First-principles data

Bi1 Mn2 Sb1 [P-6m2, #187] by r2SCAN meta-GGA → cell volume per atom 23.0 Å³/atom
O5 P1 V1 [P4/n, #85] by r2SCAN meta-GGA → E_f -2.43 eV atom⁻¹; vs observed: O5 P1 V1 (phase not stated): formation enthalpy = -1658.5 kJ/mol (298 K)
Hg1 Pd1 Pt3 S5 [C2, #5] by r2SCAN+rVV10 → calculated electronic band gap 0.97 eV
LiCaAlF6 [P-31c] by r2SCAN+rVV10 → net magnetic moment μ 0.00 Bohr magnetons per atom